First-principles data

When KFe2Br8 in C2/m is calculated with r2SCAN+U+rVV10, the Bader volume averaged over K sites is 22.4 Å^3, the Bader volume averaged over Fe sites is 12.3 Å^3 and the Bader volume averaged over Br sites is 40.9 Å^3. When monoclinic La3Y7 in C2/m is calculated with r2SCAN meta-GGA, the Bader volume averaged over La sites is 37.3 Å^3 and the Bader volume averaged over Y sites is 33.4 Å^3. We ran r2SCAN meta-GGA on tetragonal Y2Pt4CuSi3 in P-4m2 and found that its Bader volume averaged over Y sites is 14.8 Å^3, its Bader volume averaged over Pt sites is 23.7 Å^3, its Bader volume averaged over Cu sites is 12.3 Å^3 and its Bader volume averaged over Si sites is 11.7 Å^3. We ran r2SCAN meta-GGA on monoclinic Ti6CoPd5 in C2/m and found that its Bader volume averaged over Ti sites is 10.6 Å^3, its Bader volume averaged over Co sites is 17.2 Å^3 and its Bader volume averaged over Pd sites is 20.4 Å^3.